Relaxed structures from a DFT study of these cases:
- an O vacancy with added 2 H near the interface of amorphous SiO2 on amorphous InGaZnO4
- an O vacancy near the interface of amorphous SiO2 on amorphous InGaZnO4

They can include metastable forms and reference structures, such as a clean host or a free molecule. Learned potentials proposed many of the starting structures, and made any amorphous part.

A periodic cell (Ga20H2In20O149Si35Zn20, charge +4), relaxed in r2SCAN:
246
Lattice="11 0 0 0 11 0 0 0 26.3236" pbc="T T T"
Zn 1.032 5.74 0.027
Si 9.341 9.588 0.011
O 10.034 0.006 0.124
O 7.665 9.758 0.17
O 6.871 1.827 0.513
O 4.874 3.789 0.542
O 1.657 7.649 0.495
Ga 6.412 0.105 0.622
O 2.455 2.505 0.563
In 5.622 5.741 0.841
O 7.35 6.92 0.777
O 2.838 10.597 0.811
O 9.933 8.511 1.116
Zn 9.598 1.392 1.281
O 9.413 5.066 1.547
H 8.605 4.545 1.694
O 1.378 4.904 1.698
Zn 3.207 3.998 1.832
In 1.932 1.138 2.037
Ga 0.745 8.536 1.997
Zn 4.049 9.688 2.181
O 5.773 10.661 2.291
O 0.035 2.228 2.414
In 8.681 7.109 2.383
Ga 10.95 4.098 2.483
O 4.516 5.552 2.61
O 2.536 8.527 2.912
O 0.666 10.367 2.896
O 8.703 0.875 2.95
O 6.033 3.021 3.126
O 2.951 2.689 3.306
O 10.764 7.442 3.253
O 3.344 0.08 3.4
Zn 7.346 10.342 3.497
Zn 3.702 7.073 3.697
O 8.053 8.603 3.731
In 4.942 1.347 3.784
Ga 5.693 4.685 3.841
O 7.296 5.687 3.787
Zn 7.634 2.234 3.863
O 10.418 4.653 4.143
Ga 2.069 9.98 4.133
In 10.433 0.853 4.243
Zn 0.665 6.077 4.461
O 5.099 8.131 4.522
O 6.697 0.634 4.801
O 2.477 6.112 4.78
In 9.797 8.408 4.931
O 1.383 0.975 5.134
Ga 2.508 2.462 5.102
Zn 6.822 7.361 5.071
In 8.679 4.779 5.37
O 9.497 2.217 5.534
O 4.791 4.775 5.461
O 10.419 10.194 5.626
O 4.16 1.797 5.699
O 7.116 3.375 5.66
O 8.659 6.878 5.818
O 2.414 9.393 5.815
O 0.191 7.25 6.122
Zn 4.697 8.875 6.209
O 1.959 3.701 6.326
Ga 3.116 5.223 6.278
In 7.724 1.415 6.545
Ga 5.599 3.773 6.838
Ga 1.7 7.994 6.836
O 6.243 7.826 7.067
In 1.393 10.986 7.064
Ga 4.398 0.884 7.329
Zn 10.393 2.751 7.264
O 9.433 4.868 7.384
O 2.874 6.719 7.41
O 7.919 10.571 7.403
Ga 9.921 6.717 7.486
O 4.594 10.114 7.619
Zn 9.819 10.095 7.583
O 5.903 1.924 7.71
O 6.558 5.023 7.85
O 3.978 4.14 7.904
O 10.707 0.769 8.022
O 2.714 1.296 7.999
Ga 7.392 8.919 7.969
O 9.18 8.307 8.158
O 1.219 9.189 8.205
O 8.588 2.455 8.258
Ga 2.393 3.113 8.311
Zn 5.765 6.661 8.612
O 0.587 3.403 8.705
Ga 7.945 4.151 8.681
O 0.331 6.383 8.787
Ga 6.425 1.512 9.54
In 2.321 6.842 9.51
Zn 9.585 1.285 9.586
Ga 10.795 4.82 9.583
O 4.299 7.62 9.553
O 6.835 9.071 9.716
Zn 4.804 4.121 9.856
In 4.721 9.591 9.851
O 4.899 0.644 9.986
O 6.61 3.317 9.977
O 8.975 4.911 10.027
O 3.111 2.995 10.139
Zn 0.963 9.583 10.135
O 7.814 0.752 10.492
O 6.328 6.169 10.556
O 3.527 5.508 10.663
O 10.35 10.556 10.714
O 2.774 10.12 10.85
In 8.409 9.575 10.978
In 3.125 1.142 11.074
O 1.41 7.935 11.107
O 0.563 4.98 11.275
Ga 7.977 5.87 11.323
O 9.785 2.366 11.365
Zn 2.347 4.155 11.509
Ga 4.801 6.698 11.455
O 9.021 7.351 11.693
In 7.756 2.613 11.868
O 1.328 1.741 12.046
O 4.79 8.504 12.047
Ga 10.722 0.887 12.105
O 5.739 2.432 12.335
In 0.213 6.866 12.434
Zn 10.616 3.817 12.538
O 7.665 4.597 12.624
In 2.745 8.937 12.798
O 7.639 9.502 12.885
O 3.603 1.106 13.142
O 4.618 5.7 13.134
O 2.47 4.172 13.449
O 2.244 6.861 13.411
Ga 5.795 9.174 13.537
O 9.908 10.936 13.455
O 5.953 0.104 13.642
Si 5.132 1.504 13.556
Zn 8.564 7.902 13.618
O 10.293 5.446 13.655
O 1.359 10.18 13.713
O 10.474 8.33 13.789
Si 3.152 5.607 13.93
Zn 7.897 0.133 14.042
O 8.238 2.057 13.998
O 10.84 2.607 14.033
In 6.018 4.202 13.96
In 1.989 2.136 14.115
Si 10.879 9.832 14.229
O 6.674 7.714 14.374
O 4.114 9.169 14.499
O 5.133 2.523 14.786
Si 9.489 2.54 14.953
Si 9.797 5.438 15.207
O 8.683 6.632 15.391
O 9.114 4.009 15.509
O 3.439 5.579 15.51
O 6.39 5.284 15.587
Si 7.029 6.72 15.634
O 10.441 10.023 15.787
O 2.002 2.031 16.092
Si 4.086 9.69 16.056
O 9.795 1.563 16.192
O 0.047 5.662 16.181
O 5.413 10.607 16.193
O 7.934 10.832 16.308
O 2.761 10.526 16.392
Si 9.545 0.042 16.669
O 6.676 7.431 17.03
O 4.417 3.709 17.133
Si 3.61 5.085 17.055
O 4.256 8.488 17.098
Si 6.541 0.191 17.166
Si 2.46 0.937 17.165
O 6.327 1.774 17.405
O 2.109 4.911 17.657
Si 0.616 5.533 17.684
Si 5.282 7.504 17.866
O 3.803 1.337 17.991
Si 4.959 2.467 17.982
O 4.468 6.122 17.958
O 9.831 10.851 18.229
O 1.311 0.691 18.27
O 0.682 7.046 18.269
O 10.616 4.641 18.609
O 6.569 10.451 18.59
Si 10.947 0.666 19.105
O 10.325 2.13 19.334
O 5.76 8.061 19.319
O 5.286 2.952 19.505
O 2.7 8.303 19.534
Si 1.337 7.436 19.681
Si 10.349 3.639 19.849
Si 6 9.596 19.827
O 1.728 6.067 20.439
O 4.529 10.042 20.371
O 2.947 3.667 20.53
O 0.185 10.966 20.535
O 0.321 8.324 20.578
Si 4.547 3.682 20.721
O 8.992 3.94 20.711
O 4.919 5.259 20.842
Si 3.431 8.955 20.833
O 0.465 3.829 20.997
Si 1.823 4.64 21.143
O 6.999 9.802 21.076
Si 0.684 9.692 21.379
O 4.081 7.728 21.7
O 2.278 9.706 21.694
Si 5.009 6.436 21.928
O 6.571 6.815 21.98
O 4.854 2.95 22.14
Si 8.737 3.889 22.296
O 7.411 3.062 22.603
O 8.924 7.962 22.555
Si 6.874 10.298 22.619
O 2.075 4.959 22.726
O 6.154 0.738 22.751
O 10.924 9.69 22.807
O 8.614 5.385 22.944
Si 7.854 6.824 22.907
Si 6.048 2.313 23.009
O 9.913 3.241 23.227
O 8.41 10.487 23.185
Si 9.476 9.278 23.331
O 4.549 5.785 23.396
O 6.122 9.185 23.492
Si 3.149 5.143 23.886
O 7.431 6.92 24.501
O 5.783 2.591 24.591
O 0.96 2.613 24.72
Si 10.551 3.354 24.683
O 3.248 3.749 24.698
O 3.07 0.951 24.853
O 9.58 8.851 24.908
O 2.537 6.28 24.98
O 2.999 9.122 24.992
H 9.18 1.769 25.32
Si 2.477 2.43 25.272
O 10.564 4.912 25.285
In 6.271 8.491 25.366
Si 3.465 10.575 25.634
O 9.514 2.575 25.749
In 8.617 5.69 25.676
Si 2.942 7.7 25.779
O 5.096 10.389 25.846
Si 6.141 3.079 26.083
O 7.143 4.372 26.136
O 4.512 7.446 26.315

A periodic cell (Ga20H2In20O149Si35Zn20, charge +4), relaxed in r2SCAN:
246
Lattice="11 0 0 0 11 0 0 0 26.3236" pbc="T T T"
Zn 1.066 5.746 0.005
Si 9.466 9.813 0.009
O 10.186 0.211 0.166
O 7.812 9.946 0.218
O 6.955 1.942 0.362
O 1.621 7.648 0.443
Ga 6.495 0.232 0.624
O 2.38 2.52 0.603
O 4.834 3.771 0.574
In 5.541 5.776 0.85
O 2.992 10.601 0.965
O 6.961 7.264 1.106
O 9.973 8.707 1.146
Zn 9.66 1.527 1.348
O 9.617 5.443 1.349
O 1.468 5.04 1.745
Zn 3.17 4.002 1.814
Ga 0.648 8.483 1.947
In 1.943 1.169 2.085
In 8.719 7.231 2.212
Ga 10.876 4.305 2.274
O 5.869 10.983 2.333
O 0.045 2.454 2.397
Zn 4.233 9.779 2.362
O 4.403 5.584 2.631
O 2.165 8.545 2.947
O 0.618 10.653 2.915
O 8.727 1.088 2.997
O 6.133 3.215 3.204
O 3.051 2.71 3.338
O 10.571 7.497 3.35
Zn 3.352 7.055 3.442
Zn 7.456 10.633 3.502
O 3.374 0.116 3.562
O 8.011 8.769 3.662
In 4.987 1.51 3.768
O 4.684 8.512 3.791
Ga 5.592 4.812 3.884
Zn 7.76 2.548 4.065
O 10.347 4.711 4.05
O 7.069 5.98 4.104
Ga 1.959 10.044 4.088
In 10.453 0.936 4.262
Zn 6.383 7.817 4.288
H 10.231 3.921 4.618
Zn 0.49 6.176 4.571
O 6.715 0.883 4.823
O 2.316 6.401 4.935
In 9.622 8.523 5.018
Ga 2.546 2.494 5.13
O 1.39 1.069 5.21
O 9.474 2.34 5.472
O 4.666 4.849 5.49
O 10.547 10.218 5.633
O 2.363 9.35 5.742
O 4.25 2.023 5.82
Zn 4.348 9.027 5.755
O 7.033 3.564 5.863
In 7.586 5.635 6.161
O 10.983 7.298 6.247
O 5.84 7.875 6.231
O 1.889 3.77 6.272
Ga 3.026 5.288 6.281
O 8.403 7.621 6.519
In 7.657 1.49 6.642
Ga 5.341 3.564 6.749
Ga 1.656 7.92 6.75
O 7.917 10.412 6.809
In 1.306 10.922 7.043
Zn 10.347 2.744 7.2
Ga 7.028 8.885 7.214
O 4.63 10.122 7.349
Ga 4.391 0.914 7.479
O 2.728 6.645 7.499
O 9.113 5.282 7.624
Zn 9.653 10.165 7.602
O 5.901 1.952 7.816
Ga 9.883 7.016 7.841
O 3.891 4.078 7.918
O 6.413 5.159 7.938
O 10.628 0.799 7.952
O 2.622 1.282 7.953
O 8.617 2.587 8.228
O 1.412 9.128 8.188
Ga 2.288 3.099 8.275
O 0.491 3.439 8.633
Ga 7.831 4.176 8.776
O 9.543 8.626 8.768
Zn 5.904 6.796 8.872
O 0.263 6.356 8.976
O 6.653 8.667 9.03
Zn 9.549 1.262 9.546
In 4.547 9.513 9.476
In 2.272 6.78 9.565
O 4.24 7.536 9.623
O 4.729 0.562 9.66
Ga 10.693 4.757 9.654
O 7.816 0.339 9.786
Ga 6.346 1.417 9.808
Zn 4.725 4.08 9.759
O 6.546 3.302 10.041
O 3.027 2.92 10.112
Zn 0.837 9.422 10.056
O 8.903 4.689 10.247
In 8.368 9.327 10.419
O 3.533 5.425 10.69
O 6.359 6.211 10.732
O 2.737 9.988 10.73
O 10.381 10.533 10.665
In 2.979 1.002 10.883
O 1.393 7.872 11.177
O 0.561 4.843 11.307
O 9.708 2.214 11.361
Zn 2.371 4.073 11.526
Ga 7.99 5.838 11.45
Ga 4.753 6.629 11.532
O 9.126 7.242 11.63
O 6.178 1.516 11.855
Ga 10.691 0.737 12.048
O 1.298 1.626 12.039
In 7.822 2.801 11.966
O 4.726 8.396 12.14
O 7.558 9.477 12.362
In 0.201 6.753 12.467
Zn 10.772 3.676 12.626
O 7.532 4.647 12.782
In 2.72 8.865 12.784
O 3.74 0.956 12.874
Si 5.304 1.237 13.233
O 4.574 5.636 13.186
Zn 8.604 8.122 13.351
O 2.45 4.057 13.463
O 2.195 6.758 13.455
O 9.922 10.835 13.467
Zn 7.947 0.049 13.563
Ga 5.747 9.063 13.572
O 10.258 5.335 13.67
O 10.485 8.276 13.786
O 1.389 10.149 13.755
O 8.282 1.958 13.94
O 6.009 10.904 13.855
In 2.061 1.902 14.016
Si 3.096 5.503 13.961
O 10.883 2.474 14.091
O 5.336 2.505 14.192
In 5.995 4.364 14.199
Si 10.906 9.763 14.268
O 6.952 7.86 14.399
O 4.09 9.075 14.577
Si 9.494 2.418 14.963
Si 9.831 5.327 15.25
O 9.091 3.901 15.489
O 3.475 5.487 15.52
O 8.822 6.567 15.569
O 6.409 5.506 15.708
Si 7.22 6.865 15.717
O 10.482 9.941 15.815
O 2.289 1.956 15.958
Si 4.075 9.568 16.15
O 9.747 1.444 16.208
O 0.159 5.422 16.155
O 5.407 10.448 16.355
O 2.769 10.429 16.527
O 7.962 10.633 16.481
Si 9.549 10.918 16.719
O 4.563 3.616 16.967
Si 3.724 4.995 17.056
O 6.747 7.596 17.066
O 4.207 8.317 17.145
Si 2.539 0.923 17.157
Si 6.58 0.057 17.256
O 6.371 1.668 17.351
O 2.241 4.808 17.696
Si 0.721 5.388 17.671
Si 5.047 2.417 17.94
Si 5.342 7.443 17.899
O 3.846 1.339 18.032
O 4.644 5.986 17.957
O 1.29 0.918 18.168
O 0.749 6.922 18.206
O 9.957 10.742 18.257
O 10.727 4.504 18.604
O 6.573 10.459 18.752
Si 0.001 0.673 19.089
O 10.193 2.04 19.384
O 5.395 3.01 19.41
O 5.795 7.992 19.363
O 2.758 8.06 19.589
Si 1.3 7.352 19.656
Si 10.425 3.545 19.871
Si 5.992 9.522 19.919
O 0.3 8.374 20.413
O 4.488 9.918 20.392
O 3.136 3.883 20.461
O 1.469 6.005 20.525
O 0.438 10.998 20.479
Si 4.719 3.713 20.682
O 9.145 4.031 20.776
O 0.658 3.553 20.913
O 5.284 5.215 20.919
Si 3.47 8.762 20.872
Si 1.859 4.581 21.13
O 6.914 9.678 21.228
Si 0.748 9.658 21.309
O 2.306 9.486 21.726
O 4.199 7.594 21.755
O 4.94 2.825 22.024
Si 5.163 6.342 22.061
Si 8.811 3.83 22.332
O 6.675 6.783 22.35
O 7.494 2.957 22.567
O 2.077 4.854 22.718
O 9.066 7.881 22.718
O 10.963 9.706 22.708
Si 6.904 10.22 22.76
O 6.177 0.666 22.917
Si 6.092 2.266 22.995
O 8.476 10.47 23.146
O 10.02 3.108 23.156
O 8.669 5.255 23.154
Si 8.014 6.77 23.195
Si 9.568 9.298 23.347
O 4.567 5.62 23.431
O 6.293 9.111 23.742
Si 3.115 5.107 23.9
O 5.76 2.727 24.524
Si 10.691 3.235 24.594
O 0.979 2.312 24.708
O 3.142 3.744 24.771
O 7.801 6.902 24.825
O 2.519 6.325 24.89
O 9.768 9.064 24.943
O 3.228 0.944 24.988
O 10.862 4.785 25.132
O 3.02 9.177 25.062
Si 2.484 2.361 25.322
H 8.842 2.155 25.398
In 6.444 8.44 25.635
O 9.477 2.817 25.715
In 8.848 5.288 25.704
Si 2.927 7.709 25.751
Si 3.578 10.554 25.768
Si 6.097 3.167 26.038
O 5.2 10.341 25.97
O 7.007 4.533 26.1
O 4.454 7.4 26.3

A periodic cell (Ga20H2In20O149Si35Zn20, charge +2), relaxed in r2SCAN:
246
Lattice="11 0 0 0 11 0 0 0 26.3236" pbc="T T T"
O 6.935 4.569 0.027
Si 9.3 10.067 0.047
O 4.788 10.351 0.019
O 7.653 10.069 0.143
O 9.769 0.651 0.277
O 6.79 1.957 0.472
O 1.544 7.515 0.516
O 4.673 3.801 0.564
Zn 0.445 5.825 0.578
Ga 6.289 0.214 0.733
O 2.263 2.499 0.754
O 2.131 10.442 0.762
Zn 8.754 2.507 0.946
In 5.416 5.83 0.951
O 9.507 5.97 1.024
O 6.649 7.524 1.138
O 9.971 9.143 1.194
In 8.65 7.586 1.883
Ga 0.991 8.723 1.94
Zn 2.917 3.947 2.003
In 2.018 0.97 2.174
O 0.889 4.687 2.155
O 6.111 10.753 2.483
Ga 10.28 3.71 2.654
O 4.248 5.399 2.667
Zn 4.68 9.359 2.734
O 2.755 8.509 2.84
O 5.966 2.809 3.132
O 10.988 7.495 3.062
O 0.807 10.333 3.098
O 0.308 2.112 3.183
O 3.59 10.976 3.346
Zn 7.863 2.521 3.505
H 1.112 2.599 3.51
O 2.8 2.606 3.503
O 8.183 8.523 3.65
Ga 5.506 4.487 3.768
Zn 3.635 7.002 3.783
Zn 7.509 10.278 3.842
O 6.985 5.57 3.873
Zn 0.734 5.825 3.887
O 8.635 0.846 4.112
In 5.183 1.124 4.073
Ga 2.292 9.893 4.183
O 5.142 8.194 4.279
O 10.189 4.491 4.382
In 10.669 0.571 4.676
Zn 6.837 7.382 4.835
In 9.951 8.107 4.803
O 2.378 6.085 4.89
Ga 2.646 2.179 5.318
O 6.288 10.817 5.299
O 1.768 0.55 5.371
O 4.742 4.526 5.433
O 7.301 3.049 5.491
In 8.283 4.927 5.481
O 2.662 8.982 5.694
O 10.633 9.777 5.722
O 8.534 6.948 5.816
O 4.361 1.861 5.89
Zn 5.085 9.258 6.03
O 0.181 6.909 6.08
O 10.136 1.829 6.285
O 1.851 3.559 6.287
Zn 10.852 3.64 6.296
Ga 3.147 4.98 6.28
In 7.966 1.2 6.393
Ga 1.871 7.505 6.5
Ga 5.609 3.456 6.742
O 6.239 7.907 6.988
O 9.489 4.738 7.258
In 2.045 10.436 7.276
O 3.042 6.401 7.408
O 8.263 10.432 7.42
O 6.675 4.851 7.544
O 6.166 1.791 7.619
Ga 10.069 6.554 7.557
Zn 10.122 9.741 7.632
O 4.26 10.112 7.582
Ga 4.549 0.917 7.756
O 4.018 3.892 7.893
Ga 7.566 8.795 7.908
O 2.764 1.291 8.056
O 1.524 8.565 8.133
O 9.26 8.056 8.267
Zn 10.393 1.616 8.363
O 8.521 2.188 8.436
Zn 5.693 6.598 8.395
O 0.361 10.961 8.446
Ga 2.403 3.026 8.477
Ga 7.976 3.99 8.612
O 0.567 3.195 8.781
O 0.424 6.062 8.775
Ga 6.841 1.457 9.434
In 2.297 6.952 9.396
O 4.347 7.622 9.498
O 6.888 9.102 9.609
O 5.038 0.696 9.693
Ga 10.791 4.615 9.705
In 4.802 9.581 9.834
O 6.637 3.294 9.903
Zn 4.846 4.081 9.88
O 8.954 4.929 9.883
Zn 0.931 9.662 10.029
O 3.143 3 10.246
O 6.274 6.083 10.382
O 3.488 5.528 10.567
O 2.85 10.126 10.739
O 10.316 10.384 10.835
O 7.677 0.696 10.868
In 8.385 9.634 10.958
In 3.144 1.121 11.056
O 1.389 8.001 11.073
Ga 7.929 5.849 11.196
O 0.539 4.971 11.349
Ga 4.775 6.712 11.321
O 9.762 2.557 11.409
Zn 2.365 4.251 11.537
O 8.952 7.31 11.651
Ga 10.572 0.936 11.84
In 7.731 2.64 11.856
O 1.272 1.639 11.982
O 4.781 8.509 12.02
O 5.682 2.506 12.329
In 0.144 6.917 12.357
Zn 10.546 3.864 12.641
O 7.598 4.649 12.559
In 2.702 8.926 12.752
O 7.591 9.481 12.87
O 3.595 1.116 13.109
O 4.574 5.732 13.066
O 9.917 0.074 13.4
O 2.193 6.87 13.384
Si 5.113 1.547 13.548
O 2.465 4.174 13.461
Ga 5.763 9.202 13.537
O 5.932 0.141 13.646
Zn 8.511 7.878 13.567
O 10.218 5.529 13.655
O 10.403 8.41 13.675
O 1.364 10.178 13.728
Zn 7.907 0.196 13.817
In 5.969 4.241 13.91
Si 3.123 5.628 13.899
In 1.888 2.064 14.019
O 8.206 2.111 14.015
Si 10.832 9.905 14.13
O 10.84 2.704 14.15
O 6.621 7.737 14.385
O 4.076 9.214 14.502
O 5.135 2.55 14.787
Si 9.449 2.57 14.987
Si 9.744 5.476 15.205
O 8.644 6.677 15.418
O 9.062 4.05 15.532
O 3.431 5.641 15.484
O 6.36 5.304 15.557
Si 6.987 6.745 15.632
O 10.373 10.05 15.694
O 2.117 2.071 15.989
O 0.023 5.685 16.15
Si 4.042 9.706 16.072
O 9.712 1.57 16.222
O 5.378 10.597 16.257
O 7.893 10.778 16.422
O 2.734 10.552 16.47
Si 9.5 0.023 16.643
Si 3.591 5.114 17.018
O 6.627 7.438 17.041
Si 2.468 1.026 17.136
O 4.408 3.745 17.085
O 4.193 8.482 17.102
Si 6.511 0.186 17.224
O 6.316 1.783 17.395
O 2.089 4.936 17.627
Si 0.581 5.516 17.645
Si 4.968 2.521 17.947
Si 5.235 7.518 17.874
O 3.789 1.414 18.013
O 4.436 6.126 17.969
O 1.252 0.952 18.201
O 9.902 10.784 18.179
O 0.591 7.011 18.277
O 10.592 4.574 18.532
O 6.48 10.522 18.703
Si 10.909 0.73 19.036
O 10.068 2.09 19.307
O 5.715 8.081 19.329
O 5.362 3.067 19.435
O 2.625 8.127 19.608
Si 1.182 7.393 19.714
Si 10.339 3.594 19.79
Si 5.876 9.61 19.884
O 4.363 9.99 20.347
O 0.281 0.047 20.446
O 3.111 3.964 20.441
O 0.188 8.401 20.5
O 1.382 6.036 20.562
O 0.635 3.53 20.744
Si 4.695 3.832 20.67
O 9.125 4.128 20.763
O 5.23 5.355 20.866
Si 3.35 8.849 20.869
Si 1.784 4.579 21.092
O 6.748 9.776 21.238
Si 0.63 9.742 21.306
O 2.195 9.607 21.713
O 4.063 7.681 21.768
O 4.959 3.022 22.053
Si 5.013 6.411 22.064
Si 8.827 3.952 22.334
O 6.501 6.934 22.398
O 7.537 3.034 22.588
O 1.937 4.738 22.693
O 10.837 9.844 22.698
O 8.926 8.028 22.843
Si 6.745 10.36 22.76
O 6.067 0.824 22.884
Si 6.098 2.421 23.011
O 10.12 3.369 23.121
O 8.55 5.397 23.124
O 8.324 10.597 23.118
Si 7.853 6.896 23.221
O 4.393 5.586 23.357
Si 9.448 9.479 23.367
O 6.078 9.349 23.815
Si 2.936 5.075 23.891
O 5.787 2.859 24.555
Si 10.567 3.441 24.673
O 2.948 3.702 24.787
O 2.368 6.339 24.756
O 7.574 6.984 24.835
O 0.705 2.316 24.984
O 9.755 9.454 24.967
O 2.997 0.933 25.092
O 2.868 9.086 25.052
O 10.905 4.958 25.175
Si 2.285 2.376 25.451
O 9.188 3.159 25.524
In 8.71 5.326 25.562
In 6.145 8.482 25.624
Si 2.76 7.585 25.708
Si 3.186 10.484 25.849
H 10.418 0.996 25.962
Si 5.977 3.249 26.104
O 4.304 7.306 26.221

A periodic cell (Ga20H2In20O149Si35Zn20, charge +2), relaxed in r2SCAN:
246
Lattice="11 0 0 0 11 0 0 0 26.3236" pbc="T T T"
O 6.939 4.537 0.065
Si 9.425 10.207 0.146
O 7.743 9.902 0.298
O 6.83 1.869 0.456
O 1.522 7.471 0.463
O 4.714 3.689 0.579
Zn 0.449 5.796 0.633
O 9.77 0.652 0.671
O 2.175 10.419 0.746
Ga 6.36 0.126 0.754
O 2.251 2.523 0.782
Zn 8.895 2.303 0.899
In 5.304 5.747 0.885
O 9.261 6.108 1.058
O 6.398 7.544 1.111
O 10.096 9.038 1.106
In 8.351 7.972 1.62
H 8.921 5.477 1.716
Ga 0.967 8.668 1.927
In 1.943 0.93 2.131
Zn 2.826 3.924 2.081
O 0.788 4.648 2.172
O 6.091 10.69 2.496
O 4.186 5.34 2.644
Zn 4.648 9.317 2.7
Ga 10.258 3.571 2.754
O 2.77 8.474 2.797
O 5.939 2.739 3.137
O 0.091 7.416 3.072
O 0.797 10.282 3.085
O 0.31 2.043 3.238
O 3.549 10.964 3.316
Zn 7.837 2.508 3.51
H 1.155 2.509 3.552
O 2.713 2.593 3.554
O 8.177 8.559 3.557
Ga 5.474 4.429 3.732
O 6.981 5.477 3.777
Zn 3.602 6.966 3.771
Zn 7.483 10.281 3.906
Zn 0.712 5.754 3.953
In 5.146 1.066 4.078
O 8.604 0.845 4.168
Ga 2.283 9.855 4.162
O 5.128 8.142 4.257
O 10.191 4.428 4.448
In 10.648 0.508 4.69
Zn 6.825 7.332 4.657
In 9.932 8.028 4.704
O 2.381 6.03 4.903
O 6.239 10.772 5.326
O 1.75 0.49 5.389
Ga 2.613 2.128 5.362
O 4.746 4.495 5.415
O 7.285 3.031 5.506
In 8.241 4.917 5.492
O 8.449 6.946 5.681
O 2.668 8.93 5.665
O 10.592 9.691 5.667
O 4.343 1.827 5.893
Zn 5.079 9.187 6.04
O 0.152 6.856 6.061
O 10.145 1.778 6.309
O 1.844 3.524 6.343
Zn 10.827 3.6 6.326
Ga 3.167 4.94 6.3
In 7.972 1.189 6.416
Ga 1.859 7.453 6.465
Ga 5.619 3.43 6.73
O 6.223 7.894 7.036
O 9.466 4.737 7.26
In 2.055 10.381 7.278
O 3.044 6.378 7.405
O 8.285 10.407 7.413
O 6.675 4.835 7.532
O 6.159 1.765 7.62
Ga 10.115 6.513 7.59
Zn 10.136 9.667 7.579
O 4.247 10.083 7.589
Ga 4.539 0.892 7.745
O 4.023 3.86 7.881
Ga 7.564 8.783 7.909
O 2.75 1.26 8.051
O 1.489 8.507 8.088
O 9.249 8.001 8.227
Zn 10.38 1.553 8.38
O 8.515 2.18 8.447
Zn 5.697 6.594 8.411
O 0.352 10.895 8.435
Ga 2.377 3 8.452
Ga 7.975 3.988 8.611
O 0.539 3.143 8.799
O 0.448 5.995 8.789
Ga 6.82 1.466 9.441
In 2.296 6.941 9.386
O 4.333 7.624 9.514
O 6.901 9.124 9.617
O 5.024 0.694 9.695
Ga 10.785 4.561 9.736
In 4.806 9.579 9.838
O 6.624 3.304 9.898
Zn 4.824 4.07 9.859
O 8.954 4.923 9.889
Zn 0.912 9.672 10.04
O 3.12 2.996 10.224
O 6.286 6.109 10.377
O 3.5 5.517 10.562
O 2.839 10.127 10.741
O 10.309 10.423 10.844
O 7.664 0.724 10.88
In 3.135 1.123 11.049
In 8.378 9.676 10.968
O 1.377 8.005 11.051
Ga 7.935 5.864 11.192
Ga 4.777 6.717 11.316
O 9.766 2.584 11.417
O 0.544 4.971 11.362
Zn 2.368 4.247 11.531
O 8.962 7.32 11.65
Ga 10.574 0.964 11.859
In 7.732 2.663 11.857
O 1.275 1.66 11.992
O 4.786 8.523 12.017
O 5.683 2.529 12.329
In 0.141 6.929 12.347
O 7.599 4.669 12.559
Zn 10.55 3.883 12.662
In 2.705 8.939 12.742
O 7.6 9.503 12.883
O 3.598 1.129 13.101
O 4.579 5.75 13.062
O 9.919 0.095 13.413
O 2.197 6.885 13.371
Si 5.114 1.563 13.542
O 2.474 4.189 13.457
Ga 5.766 9.218 13.533
O 5.935 0.16 13.642
Zn 8.515 7.892 13.56
O 10.224 5.551 13.663
O 10.408 8.427 13.67
O 1.369 10.192 13.722
Zn 7.908 0.216 13.847
In 5.968 4.256 13.907
Si 3.127 5.646 13.891
In 1.902 2.084 14.025
O 8.213 2.137 14.025
Si 10.838 9.92 14.129
O 10.851 2.718 14.16
O 6.618 7.742 14.368
O 4.077 9.233 14.499
O 5.13 2.564 14.784
Si 9.458 2.593 14.995
Si 9.752 5.503 15.212
O 8.646 6.7 15.416
O 9.081 4.074 15.546
O 3.438 5.66 15.476
O 6.369 5.315 15.555
Si 6.988 6.76 15.621
O 10.389 10.065 15.696
O 2.131 2.102 15.995
Si 4.045 9.73 16.067
O 9.724 1.59 16.228
O 0.03 5.732 16.154
O 5.386 10.616 16.245
O 7.904 10.802 16.392
O 2.744 10.584 16.472
Si 9.512 0.04 16.636
Si 3.6 5.133 17.01
O 6.626 7.463 17.024
Si 2.478 1.058 17.143
O 4.422 3.767 17.081
O 4.192 8.509 17.102
Si 6.523 0.207 17.204
O 6.326 1.802 17.382
O 2.099 4.955 17.618
Si 0.592 5.535 17.644
Si 4.986 2.547 17.945
Si 5.239 7.54 17.862
O 3.799 1.446 18.024
O 4.442 6.147 17.959
O 1.253 0.98 18.2
O 9.903 10.799 18.174
O 0.602 7.013 18.311
O 10.605 4.576 18.513
O 6.507 10.535 18.679
Si 10.909 0.746 19.033
O 10.058 2.102 19.312
O 5.729 8.098 19.316
O 5.409 3.102 19.425
O 2.644 8.124 19.621
Si 1.202 7.392 19.745
Si 10.362 3.605 19.777
Si 5.895 9.629 19.859
O 4.382 10.017 20.312
O 0.282 0.053 20.435
O 3.159 4.001 20.392
O 0.214 8.405 20.531
O 1.4 6.038 20.605
O 0.679 3.516 20.7
Si 4.739 3.879 20.654
O 9.175 4.182 20.762
O 5.269 5.406 20.86
Si 3.373 8.883 20.857
Si 1.822 4.562 21.072
O 6.77 9.79 21.209
Si 0.651 9.764 21.31
O 2.224 9.649 21.696
O 4.101 7.735 21.77
O 4.999 3.088 22.05
Si 5.043 6.458 22.059
Si 8.864 4.017 22.329
O 6.526 6.992 22.418
O 7.578 3.093 22.582
O 1.999 4.634 22.675
O 10.881 9.878 22.708
Si 6.79 10.412 22.713
O 6.092 0.869 22.81
Si 6.141 2.461 22.991
O 8.95 8.117 22.965
O 8.363 10.685 23.042
O 10.16 3.474 23.133
O 8.564 5.467 23.128
O 4.411 5.637 23.348
Si 7.869 6.977 23.26
Si 9.488 9.602 23.411
O 6.151 9.411 23.797
Si 2.956 5.096 23.864
O 5.854 2.857 24.549
O 2.275 6.39 24.6
Si 10.588 3.454 24.695
O 0.805 2.433 24.922
O 3.021 3.792 24.857
O 7.55 6.994 24.877
O 2.877 9.101 25.021
O 9.799 9.716 24.988
O 3.057 0.982 25.13
O 10.819 5 25.271
Si 2.339 2.436 25.473
O 9.191 3.136 25.501
In 8.64 5.25 25.469
In 5.982 8.456 25.543
Si 2.693 7.577 25.615
Si 3.211 10.498 25.833
Si 6.027 3.172 26.121
O 4.23 7.204 26.084
O 4.829 10.309 26.301
